Computed values

crystal	case	method	density of states within about 0.4 eV of the Fermi level [states/eV per atom]	spin polarisation near the Fermi level [%]	net spin moment of the cell [μB]	largest spin moment on one atom [μB]
Ti₂AlC MAX phase	Cr at the Al position, on 1 of 8 sublattice sites	GGA-PBEsol	0.516	4.65	3.783	3.178